Simulation summary

lone Au ad-atom on Ru(0001) by RPBE (remark: the same calculation in r2SCAN+rVV10 missed its lab check on metal adatoms) => adsorption energy from the free atom (negative if bound) -2.755 eV
a single Sn adatom on Mo(110) by GGA-PBEsol (remark: the same calculation in r2SCAN+rVV10 missed its lab check on metal adatoms) => adsorption energy from the free atom (negative if bound) -4.712 eV
adsorbed O monomer on the clean (0001) surface of beta-Si3N4 by HSE06+D3(BJ)//r2SCAN+rVV10 (remark: not checked against measurements; the surface is metastable, as it has a lower form) => adsorption energy from the free atom (negative if bound) -3.680 eV
lone Rh adatom on an Pd-doped Rh(111) surface (1/4 of top-layer sites substituted) by r2SCAN+rVV10 (remark: this method missed its lab check on metal adatoms; functionals disagree on its spin; the slab's magnetism may be an artefact; the added element's arrangement is assumed) => adsorption energy from the free atom (negative if bound) -4.238 eV
lone Mo adatom on the Si-alloyed Ta(110) surface, with Si in 25% of top-layer sites by r2SCAN+rVV10 (remark: this method missed its lab check on metal adatoms; the added element's arrangement is assumed) => adsorption energy from the free atom (negative if bound) -5.222 eV
lone Ti ad-atom on Cu(100) by RPBE (remark: the same calculation in r2SCAN+rVV10 missed its lab check on metal adatoms) => adsorption energy from the free atom (negative if bound) -3.079 eV
lone Ir adatom on an Ru-doped Ir(111) surface (1/4 of top-layer sites substituted) by r2SCAN+rVV10 (remark: this method missed its lab check on metal adatoms; the added element's arrangement is assumed) => adsorption energy from the free atom (negative if bound) -5.510 eV
a single Ru adatom on W(110) with Cr in a quarter of its top layer by r2SCAN+rVV10 (remark: this method missed its lab check on metal adatoms; the slab's magnetism may be an artefact; the added element's arrangement is assumed) => adsorption energy from the free atom (negative if bound) -6.615 eV
adsorbed Cl monomer on the clean (001) surface of beta-Mo2N by rev-vdW-DF2 (remark: not checked against measurements) => adsorption energy from the free atom (negative if bound) -4.147 eV
single Ru adatom on TiN(111) with 1 ML of F occupying the sites of the next N layer by rev-vdW-DF2 (remark: the same calculation in r2SCAN+rVV10 missed its lab check on metal adatoms; an idealized termination) => adsorption energy from the free atom (negative if bound) -3.014 eV
Mo/H/Si(100)-(2×1) (single Mo adatom, one H per dimer atom) by HSE06+D3(BJ)//r2SCAN+rVV10 (remark: the same calculation in r2SCAN+rVV10 missed its lab check on metal adatoms; the adatom is metastable, as it's lower once it enters or rearranges the surface; it lies within the top layers, so is no ordinary adatom) => adsorption energy from the free atom (negative if bound) -2.668 eV
a single C adatom on Pd(111) by GGA-PBEsol (remark: not checked against measurements) => adsorption energy from the free atom (negative if bound) -7.680 eV
H_1 on clean AlN(10-10) by r2SCAN+rVV10 (remark: not checked against measurements) => adsorption energy from the free atom (negative if bound) -2.562 eV
a single F adatom on bare tetragonal W2N(001), of the β-Mo2N type by RPBE (remark: not checked against measurements; the surface is metastable, as it has a lower form) => adsorption energy from the free atom (negative if bound) -5.223 eV
isolated Co adatom on Co(0001) biaxially stretched by 3% by RPBE (remark: the same calculation in r2SCAN+rVV10 missed its lab check on metal adatoms) => adsorption energy from the free atom (negative if bound) -3.436 eV
a single Zr adatom on monolayer MoS2 by r2SCAN+rVV10 (remark: this method missed its lab check on metal adatoms; the adatom is metastable, as it's lower once it enters or rearranges the surface) => adsorption energy from the free atom (negative if bound) -2.912 eV